compound  symmetry  case  functional  remark  D(E) averaged from about 0.2 eV below to about 0.2 eV above E_F [states/eV per atom]
La4SiGeS2  #119  -  DFT (PBEsol)  doubtful: the average over energy may be far from the value at the Fermi level itself, and can even change the other way  0.352
Nb4Hf  #12  -  vdW-DF3-opt2  -  1.472
gamma-Nb4N3  -  -  r2SCAN+SOC  -  0.366
GaAgSSe  #12  in the InGaSSe lattice  rVV10  -  0.523